Computed values

Pt randomly substituted for Rh in cubic Rh (space group Fm-3m) (5.8 for every 100 atomic sites of the perfect crystal) was studied in PBEsol, where its typical Pt–Pt nearest-neighbor distance equals 3.43 angstrom, its typical distance d(Pt–Rh) to the closest Rh atom equals 2.67 angstrom and its typical Rh–Rh nearest-neighbor distance equals 2.65 angstrom.